DFT results

At the hybrid DFT (HSE06) level, YLuAgO2 [I4mm] shows an average volume per atom of 17.8 Å^3/atom. According to DFT-LDA, MoCu2 [P6/mmm] has an average volume per atom of 12.3 Å^3/atom.